Al_4 on clean α-Al2O3(0001), unreacted with the surface; rev-vdW-DF2 (remark: the same calculation in r2SCAN+rVV10 missed its lab check; the flat form isn't level); energy of the heaped or upright form less the flat-lying form -0.50 eV
aqueous conversion of [Au(C2H3N3)(OH)] (linear, singlet, ligand bound by 1 ring N, protonated at ring N) to [Au(C2H2N3)(H2O)] (linear, singlet, ligand bound by 1 ring N), balanced by liquid water; ligand, in any protonation state: 1,2,4-triazole; LC-ωPBE-D3(BJ)/SMD//B3LYP-D4 with no outer waters (remark: not checked against measurements); standard-state Gibbs free energy change (25 °C) 10.7 kJ/mol
Mo(110), with half a layer of O in threefold hollows (2×1), C atom (bonded to 3 H and O) of intact adsorbed SiMe3(OMe), coverage 0.89 per nm²; r2SCAN ΔSCF on r2SCAN+rVV10 geometries (remark: its lab check passed, but had no case like this; at best metastable, as a reacted form is lower); C 1s core-electron binding energy (CEBE) from EF on a scale anchored to one measured line 286.18 eV
bare RuAl(110) surface, surface Ru atom (bonded to 6 Al and 4 Ru, and to F of the adsorbate; level with the adsorbate-free surface's top heavy atom) beside reacted HF (split into F (on Al and Ru) and H (on Ru)), coverage 1.00 per nm²; PBEsol ΔSCF on r2SCAN+rVV10 geometries (remark: its lab check passed, but had no case like this; its calibration, in a metal, may not carry over; other products may be lower); Ru 3d5/2 core-electron binding energy (CEBE) from EF on a scale anchored to one measured line 278.55 eV
amorphous InGaZnO4 of low density (4.75 g/cm³), O atom (bonded to 2 In, 1 Ga and 1 Zn at 1.89 to 2.30 Å), defect-free, quenched sample 8; HSE06 on r2SCAN geometries (remark: such values missed their lab check; a learned potential made the glass); NQCC C_Q for ¹⁷O -1.96 MHz
wurtzite ZnO with Li on 4.17% of the cation sites and Ga on 4.17% of the cation sites, stress-free, one quasi-random Zn44Li2Ga2O48 cell; LDA (remark: the same calculation in HSE06 missed its lab check); calculated band-gap energy (counting any defect levels) 0.82 eV
clean Co(0001) surface, tricarbonyl(trimethylenemethane)ruthenium adsorbed on a full inhibitor layer of bis(dimethylamino)dimethylsilane (bound by SiMe2(NMe2)2 → SiC6H17N2* + ½ H2; 0.7 per nm²), 1.47 nm² cell; optB88-vdW//r2SCAN+rVV10 (remark: not checked against measurements); molecular adsorption energy, E(surface + molecule) − E(surface) − E(molecule) -1.90 eV
tetragonal (P42/nmc) HfO2 with Zr on 25% of the cation sites, with the dopants filling adjacent cation planes in turn, normal to the polar phase's b axis, stress-free, Hf24Zr8O64 cell; r2SCAN+rVV10; average effective coordination number of Zr 6.8; d_mean(Zr), bond length 2.158 Å; average effective coordination number of Hf 6.6; d_mean(Hf), bond length 2.139 Å; average effective coordination number of O 3.3; d_mean(O), bond length 2.144 Å
L12 ScPd3, r2SCAN structure; HSE06 + Boltzmann transport with a constant mean free path (remark: the same calculation in r2SCAN missed its lab check); weak-field ordinary Hall coefficient at 295 K 1.36 ×10⁻¹⁰ m³/C
SiHCl3 + SiH2Cl2 → SiHCl2SiHCl2 + HCl (silylation, gas phase); PW6B95-D3(BJ)//ωB97X-D3(BJ) (remark: not checked against measurements); ΔH_rxn at 298 K 96.8 kJ/mol
amorphous In-Ga-Zn-O (In:Ga:Zn = 2:1:2), Zn atom (bonded to 5 O; 3.02 Å from the defect) at interstitial H (charge -1; as a hydroxyl; nearest metals Zn at 2.4 Å, Ga at 2.5 Å, Ga at 2.6 Å, In at 2.8 Å and Ga at 2.8 Å); LAK on r2SCAN geometries (remark: such values missed their lab check; a learned potential made the glass; the structure isn't a minimum in HSE06; it may ionize in a larger cell; metals trap two of the electrons, and in HSE06 such forms are almost never as stable as charge +1; includes a lasting rearrangement of the glass); ⁶⁷Zn NQCC (C_Q) -18.0 MHz
O-deficient site (V_O) with added H close to the a-Al2O3/a-InGaZnO4 interface, 2.0 Å into the amorphous Al2O3 from interface 2; HSE06 (remark: one site in one model); net spin moment, q = +1 0.00 μ_B; shortest interatomic distance from the H atom to a bonded neighbour, Al, charge state +1 1.588 Å; net atomic charge on the H atom from IAO population analysis, charge state +1 -0.23 e
otherwise hydrogen-terminated Si(110) surface, reaction SiH3Cl(g) → SiH2Cl* + H* (dissociative adsorption) at two top atoms that surface each other across a trough (bare Si and bare Si), 1.25 nm² cell; RPBE//r2SCAN+rVV10 (remark: not checked against measurements); ΔE_ads before reaction (negative if bound) 0.13 eV; reaction energy with the separated reactants as the zero of energy, to the product -1.82 eV
Sr-doped tetragonal (P42/nmc) Hf0.5Zr0.5O2 with Sr on 6.25% of cation sites and compensating vacancies on 3.12% of O sites, clamped to the polar phase's (111) plane at 0% biaxial strain, in its own lowest orientation, one quasi-random Hf15Zr15Sr2O62 cell; r2SCAN+rVV10 (remark: the tetragonal cell is distorted, and is tetragonal only on average); cell volume divided by the number of cation sites 33.93 Å3; mean in-plane stress (tensile positive) 1.3 GPa
isolated Rh atom on suspended defect-free graphene, strained 6% biaxially in tension; r2SCAN+rVV10 (remark: not checked against measurements); through-sheet diffusion barrier from where the atom lands 3.76 eV
bixbyite In2O3 [Ia-3, #206], oxygen-site vacancy (V_O), net spin 0 μB at charge +2 and 1 μB at charge +1; HSE06 (remark: the host also self-traps holes; such energies were too low in their lab check); Eem for hole capture at q = +1 (vertical, if radiative) 2.01 eV
gaseous tBuI, name: tert-butyl iodide; PBE0-D3(BJ)//ωB97X-D3(BJ); vertical ionization potential 8.90 eV; adiabatic IE 8.72 eV
sinoite (Si2N2O), fluorine–nitrogen complex (F_O–N_O), charge 0, Cs symmetry, atom: the defect's F, with 2 Si as neighbours; r2SCAN; Einstein frequency along the stiffest axis (all other atoms fixed) 469 cm-1; ν̃_E (intermediate-stiffness axis, all other atoms fixed) 275 cm-1; ν̃_E (softest axis, all other atoms fixed) 230 cm-1
amorphous indium-gallium oxide (3:1 In:Ga), In atom (neighbours O at 2.05, 2.05, 2.08 and 2.08 Å; nearest metal In at 3.38 Å; 2.23 Å from the defect) at an O vacancy (charge +2; the missing O was bonded to 3 In and 1 Ga; nearest metals In at 2.2 Å, Ga at 2.3 Å, In at 2.3 Å, In at 2.8 Å and Ga at 3.1 Å); HSE06 on r2SCAN geometries (remark: such values missed their lab check, which had only other elements; a learned potential made the glass); ¹¹⁵In NMR quadrupolar coupling parameter C_Q 419 MHz; EFG asymmetry parameter η 0.21
the gas-phase ion-pair formation e⁻ + GaMe(OH) → GaMe⁺ + OH⁻ + e⁻; ωB97M-V//ωB97X-D3(BJ) (remark: not checked against measurements); thermochemical reaction threshold ΔE(0 K) 8.94 eV
third transition state in the aqueous oxidation of the Si-Si bond of SiH2(OH)-Si(SiH3)3 (a cluster model of silicon) by H2O2, 3 further explicit waters, etchant at 1 mol/L, multistep oxidation; at this point: Si-O forms, Si-Si breaks, O-O breaks and H transfer; ωB97M-V/SMD//B3LYP-D4; Wiberg bond order (WBO) of the silicon–silicon bond to the leaving group 0.65; q_IAO(central Si) 1.04 e; IAO charge q(Si) of the leaving atom -0.19 e
gaseous Ni(tmeda)(acac)2, from the crystal with space group Pc, 2 formula units per primitive cell; r2SCAN on an unrelaxed geometry taken from a crystal; energy of the S = 0 state relative to the S = 1 state 176 kJ/mol
decomposition of surface-bound CCCHCO to surface-bound CHCC and CO on silicon-terminated CoSi2(111); RPBE//rev-vdW-DF2; forward activation barrier from the adsorbed reactant 0.91 eV
bare TiN(100) surface, C atom (bonded to 2 H, C and Al; one of 2 alike) of intact adsorbed AlEt3, coverage 0.86 per nm²; PBEsol ΔSCF on r2SCAN+rVV10 geometries (remark: its lab check passed, but had no case like this; the hole is probably overscreened in this small cell); C 1s core-electron binding energy (CEBE) from EF on a scale anchored to one measured line 284.51 eV